{"formula": "cubic LiTiFePt", "sg": "F-43m", "xc": "GGA-PBEsol", "remark": "doubtful", "spin polarisation near the Fermi level [%]": -38.82, "largest atomic spin magnetic moment [μ_B]": 0.604}
{"formula": "cubic PdNi₇", "sg": "Fm-3m", "xc": "optPBE-vdW", "remark": "doubtful: the average over energy may be far from the value at the Fermi level itself, and can even change the other way", "spin polarisation near the Fermi level [%]": -61.49}
{"formula": "RhCoPt2", "sg": "R-3m", "xc": "HSEsol", "remark": "doubtful: the cells may be in different spin or electronic states, so their differences needn't come from the stated change", "spin polarisation near the Fermi level [%]": -12.46}
{"formula": "hexagonal Ni₃In", "sg": "P6₃/mmc", "case": "rhodium-on-indium substitution (Rh(In)), 1 out of 6", "xc": "GGA-PBEsol", "remark": "doubtful: the average over energy may be far from the value at the Fermi level itself, and can even change the other way", "spin polarisation near the Fermi level [%]": -15.54}
{"formula": "cubic perovskite BaMoO3", "sg": "Pm-3m", "case": "Mn substituting for Mo, 1 in 8", "xc": "r²SCAN", "remark": "doubtful", "spin polarisation near the Fermi level [%]": -2.65}
{"formula": "cobalt", "case": "slab model of the (0001) surface, thickness ~15 Å, Cu replacing the outermost Co atoms", "xc": "GGA-PBEsol", "remark": "doubtful", "spin polarisation near the Fermi level [%]": -67.25}
{"formula": "Ti₂MnTe₆", "case": "arsenic-on-tellurium substitution (As(Te)) (next to 2 Mn and 1 Ti) in a sheet, 1 out of 18", "xc": "GGA-PBEsol", "remark": "doubtful", "spin polarisation near the Fermi level [%]": -17.84, "net spin magnetisation per cell [μ_B]": 7.067}
{"formula": "monoclinic PtPdF₅", "sg": "C2/c", "case": "iridium-on-platinum substitution (Ir(Pt)), 1 out of 4", "xc": "r²SCAN", "spin polarisation near the Fermi level [%]": -12.90, "largest atomic spin magnetic moment [μ_B]": 1.096}
{"formula": "Ta2Ni9Al", "sg": "P4/mmm", "case": "Mn substituting for Ta, 1 in 8", "xc": "r²SCAN", "spin polarisation near the Fermi level [%]": 4.07, "net spin magnetisation per cell [μ_B]": 5.085, "largest atomic spin magnetic moment [μ_B]": 3.993}
{"formula": "trigonal chromium(III) selenide", "sg": "P-31c", "xc": "optB86b-vdW", "remark": "doubtful: the average over energy may be far from the value at the Fermi level itself, and can even change the other way", "spin polarisation near the Fermi level [%]": 70.18}
{"formula": "LaY2Fe9", "sg": "R-3m", "xc": "GGA-PBEsol", "spin polarisation near the Fermi level [%]": -21.04, "largest atomic spin magnetic moment [μ_B]": 2.191}
{"formula": "Ca5Ir3O12", "sg": "P-62m", "case": "Mn substituting for Ir, 1 in 6", "xc": "r2SCAN+rVV10", "spin polarisation near the Fermi level [%]": 16.65, "net spin magnetisation per cell [μ_B]": 0.833, "largest atomic spin magnetic moment [μ_B]": 2.711}
{"formula": "KOsOBr₄", "case": "sodium-on-potassium substitution (Na(K)) in a sheet, 1 out of 4", "xc": "GGA-PBEsol", "spin polarisation near the Fermi level [%]": -2.83, "largest atomic spin magnetic moment [μ_B]": 0.068}
{"formula": "hexagonal EuCdSn", "sg": "P6₃mc", "case": "magnesium-on-tin substitution (Mg(Sn)), 1 out of 12", "xc": "GGA-PBEsol", "spin polarisation near the Fermi level [%]": 91.59, "net spin magnetisation per cell [μ_B]": 83.63, "largest atomic spin magnetic moment [μ_B]": 6.855}
{"formula": "tetragonal TiFe₂Al", "sg": "P4/mmm", "case": "cadmium-on-aluminum substitution (Cd(Al)), 25% Cd doping", "xc": "GGA-PBEsol", "remark": "doubtful: the average over energy may be far from the value at the Fermi level itself, and can even change the other way", "spin polarisation near the Fermi level [%]": -49.30}
{"formula": "orthorhombic FeZn₂(110) surface", "sg": "Cmcm", "case": "10.2 Å slab", "xc": "r²SCAN", "remark": "doubtful", "spin polarisation near the Fermi level [%]": -27.36}